| crystal | space group | case | method | remark | result |
|---|---|---|---|---|---|
| TiNbMoPt | #216 | - | SevenNet-l3i5 (machine-learned potential) | - | polycrystalline longitudinal sound velocity 4.947 km/s; transverse acoustic velocity vT in polycrystalline form 1.913 km/s; Debye temperature from elastic wave velocities 255.7 K |
| WCuIrRh | #119 | - | PET-OMat-S (machine-learned potential) | - | V/N 14.1 Å3/atom |
| PbCd3Se3Te | Pmm2 | - | PBEsol | - | lowest zone-centre optic mode frequency (negative when imaginary) 20.99 1/cm; relative permittivity εr (electronic contribution, averaged over directions) 7.854; zero-frequency electronic refractive index (directional average) 2.803 |
| TiSe₂Cl₂ | #2 | on the lattice of ZrSe2Cl2 | HLE17 | - | calculated minimum direct energy gap 0.995 eV |
| TaCo₂Al | #225 | - | RPA@PBEsol | doubtful: it includes the strain energy of another functional's geometry | ΔEf -0.41 eV atom⁻¹ |
| SrAlZn2Si2 | P-3m1 | - | PET-OMat-S (machine-learned potential) | - | V/N 19.5 Å3/atom |
| Na2Ga2STe3 | P3m1 | - | rVV10 | without LO-TO splitting | highest Γ-point phonon frequency 327 1/cm |
| LaCu2Hg2 | Fmmm | - | PET-OMat-S (machine-learned potential) | - | V/N 21.6 Å3/atom |